According to TM, a neutral Mg-on-Ir antisite (site 2 of 2) in Mg3Ir2ZnSi2 (No. 156) (32-atom supercell, referenced to the pure elements) (remark: doubtful: it includes the strain energy of another functional's geometry) has an energy of formation of 3.26 eV.
At the MS-B86bl level, Hf2PdNi3Al2 (No. 156) shows a DOS within ~0.2 eV of EF of 0.584 states/eV per atom.
According to r²SCAN, a (001) slab of Zr2CoSi2 (No. 12) (film thickness 8.2 Å) has a γ_surf of 2.04 J/m2.
At the GGA-PBEsol level, a (110) slab of MnAgAl2 (No. 123) (film thickness 9.8 Å) shows a largest on-site spin moment of 2.900 μ_B.
According to r²SCAN+D3(BJ), the neutral Sc vacancy in scheelite-type scandium vanadate (No. 88) (periodic cell with 24 atoms) has a total magnetization of the cell of 3 μ_B and a largest on-site spin moment of 0.464 μ_B.
According to DFT-LDA, Te-site Cl (site 2 of 4) in GeBi4Te7 (No. 164) (substituted fraction x = 1/21) (remark: doubtful: it includes the strain energy of another functional's geometry) has a substitutional energy of -0.50 eV.
According to vdW-DF-cx, V2RuIrRh8 (No. 12) has an E_form of -0.27 eV atom⁻¹.
According to GGA-PBEsol, RuPtAl2 (No. 123) has a DOS within ~0.4 eV of EF of 0.200 states/eV per atom.